At the LDA+U level, Li3PSe4 (lithium tetraselenophosphate) in I-42m, No. 121 shows a Debye temperature from elastic wave velocities of 192.8 K.

According to DFT (PBEsol), BaO3PtSr in C2/m, No. 12 has a Debye temperature from elastic wave velocities of 334.2 K.

According to DFT (r2SCAN), Ni2CuIn in P4/mmm has a Debye temperature from elastic wave velocities of 383.5 K.

At the DFT (PBEsol) level, AgBiLi2S4 in I-42m, No. 121 shows a Debye temperature from elastic wave velocities of 192.8 K.

At the PET-OMat-S (machine-learned potential) level, GeMnNa2S4 in I-4, No. 82 shows a Debye temperature from elastic wave velocities of 196.9 K.

According to DFT (PBEsol), MoRu7 in Fmm2, No. 42 has a Debye temperature from elastic wave velocities of 568.4 K.

At the DFT (PBEsol) level, BaO6PtS in P312, No. 149 shows a Debye temperature from elastic wave velocities of 380.4 K.

According to DFT (PBEsol), AlVZn2 in P4/mmm, No. 123 has a Debye temperature from elastic wave velocities of 513.7 K.

At the PBEsol+D4 level, AlHKSb in R3m, No. 160 shows a Debye temperature from elastic wave velocities of 263.3 K.

At the DFT (r2SCAN) level, Be2SeTe in I-42d shows a Debye temperature from elastic wave velocities of 391.4 K.

According to DFT (PBEsol), Cd2HgMgTe4 in P3m1, No. 156 has a Debye temperature from elastic wave velocities of 153.8 K.

According to WC, B2NP in P3m1, No. 156 has a Debye temperature from elastic wave velocities of 1236 K.

At the DFT (PBEsol) level, MoV6W in Amm2, No. 38 shows a Debye temperature from elastic wave velocities of 335.9 K.

According to DFT (PBEsol), Nb2S5 in C2/m, No. 12 has a Debye temperature from elastic wave velocities of 230.8 K.

At the DFT (PBEsol) level, Au2NiSn in P4/mmm, No. 123 shows a Debye temperature from elastic wave velocities of 174.4 K.

At the DFT (PBEsol) level, MnRhTe in F-43m, No. 216 shows a Debye temperature from elastic wave velocities of 228.8 K.

At the DFT (LDA) level, AgKTe in P-6m2, No. 187 shows a Debye temperature from elastic wave velocities of 192.4 K.

According to DFT (PBEsol), RbNaZnO2 in C2/m has a Debye temperature from elastic wave velocities of 334.4 K.

At the GAM level, Au2Ga2S3Se in C2, No. 5 shows a Debye temperature from elastic wave velocities of 179.6 K.

According to DFT (PBEsol), HfWTi2C4 in Pmmm has a Debye temperature from elastic wave velocities of 695.8 K.

According to DFT (PBEsol), B4GaP5 in R3m, No. 160 has a Debye temperature from elastic wave velocities of 713.7 K.

According to DFT (PBEsol), BaCN2 in C2/m has a Debye temperature from elastic wave velocities of 197.4 K.

According to PET-OMAD-S (machine-learned potential), CGeSiSn5 in Pm, No. 6 has a Debye temperature from elastic wave velocities of 219.1 K.

At the DFT (r2SCAN) level, As2Ba2OSr2 in I4/mmm, No. 139 shows a Debye temperature from elastic wave velocities of 266.1 K.